Calculated properties

HSE06 gives SrPt2 (Fd-3m) (remark: doubtful: it includes the strain energy of another functional's geometry) a heat of formation of -0.9 eV per atom.